| Crystal | System | Method | Remark | ΔEB(Si 2p) relative to the same atom in the defect-free system [eV] | Initial-state part of the defect-induced Si 2p BE shift (same atom, with vs. without the defect) [eV] | Final-state relaxation contribution to the Si 2p BE shift vs. the same atom with no defect [eV] |
|---|---|---|---|---|---|---|
| SiO₂/Si(001) (model 3) | Si atom (bonded to 2 O at 1.62 to 1.65 Å and 2 Si at 2.31 to 2.32 Å; bonded to the added O; 2.5 Å into the Si from the interface) at a regular Si-Si bond with added O (charge 0; 1.5 Å into the Si from the interface) in a stack | PBEsol ΔSCF on HSE06 geometries | atoms' shifts narrowly missed their lab check; one small model of the interface; the frozen core made Si's shifts 12% too large in test molecules | 0.87 | 0.57 | 0.30 |